## [Zr(C6H5O3)(OH)(H2O)4]2+ (solvent: water), pentagonal bipyramidal, singlet, ligand bound by 1 carbonyl O and 1 phenolic O; ligand, in any protonation state: maltolate
B3LYP-D4/C-PCM with no outer waters results
O–H bond length for the most positively charged H: 0.972 angstrom
zero point energy EZP: 557.3 kJ mol⁻¹
coordination number of zirconium: 7